Computed values

Q: What does r2SCAN meta-GGA give for ordered Ga0.2Al0.8Sb (I-4, no. 82)?
A: The bulk modulus is 55 GPa.

Q: What does r2SCAN meta-GGA give for Mo4ReN3 (P3m1, no. 156)?
A: The bulk modulus is 355 GPa.

Task: estimate the r²SCAN+rVV10 result for CuCdAlTe3 (Cm).
Answer: bulk modulus 52 GPa

Task: estimate the r2SCAN meta-GGA result for Sc8Tc4Cu3Au (Pm-3m).
Answer: bulk modulus 122 GPa

Q: What does r2SCAN meta-GGA give for SnBi4As3 (R3m)?
A: The bulk modulus is 31 GPa.

Q: What does r²SCAN+U give for MnVF4 (P2/m, no. 10)?
A: The bulk modulus is 56 GPa.

Q: What does r²SCAN+U give for SrCuF4 (I4/mcm, no. 140)?
A: The bulk modulus is 75 GPa.

Q: What does r²SCAN+U give for Cs3NiO2(O2) (P-1)?
A: The bulk modulus is 29 GPa.

Q: What does r2SCAN meta-GGA give for AlSi2ON3 (P63/m, no. 176)?
A: The bulk modulus is 215 GPa.

Q: What does r2SCAN meta-GGA give for CaMg3O4 (Pm-3m)?
A: The bulk modulus is 148 GPa.

Q: What does r2SCAN meta-GGA give for Ca3Sc4Bi4 (Immm, no. 71)?
A: The bulk modulus is 49 GPa.

Q: What does r²SCAN+U+rVV10 give for MgNiO3 (R-3, no. 148)?
A: The bulk modulus is 191 GPa.

Task: estimate the r²SCAN+rVV10 result for Hf2Te3 (R3m).
Answer: bulk modulus 34 GPa

Q: What does r2SCAN meta-GGA give for AlReO4 (Cmmm, no. 65)?
A: The bulk modulus is 250 GPa.

Q: What does r2SCAN meta-GGA give for NaCaTi2W2Co4GeAs5 (Pm, no. 6)?
A: The bulk modulus is 105 GPa.

Q: What does r²SCAN+rVV10 give for Rb2Cu2TiTe4 (P42/mcm, no. 132)?
A: The bulk modulus is 29 GPa.

Q: What does r2SCAN meta-GGA give for CaCd2P2 (P-3m1)?
A: The bulk modulus is 62 GPa.

Task: estimate the r2SCAN meta-GGA result for Ir2InSb (P-6m2, no. 187).
Answer: bulk modulus 167 GPa

Q: What does r2SCAN meta-GGA give for ThRu4Sb12 (Im-3, no. 204)?
A: The bulk modulus is 106 GPa.

Task: estimate the r²SCAN+rVV10 result for La2RuCN2 (Immm).
Answer: bulk modulus 155 GPa

Q: What does r²SCAN+rVV10 give for LiAl6Si (R-3m, no. 166)?
A: The bulk modulus is 56 GPa.

Q: What does r²SCAN+U give for Cu2Pd3O5 (Cccm, no. 66)?
A: The bulk modulus is 175 GPa.

Task: estimate the r2SCAN meta-GGA result for TaWRe2 (Fm-3m).
Answer: bulk modulus 327 GPa

Q: What does r²SCAN+rVV10 give for AgBiSnSeS2 (P3m1, no. 156)?
A: The bulk modulus is 61 GPa.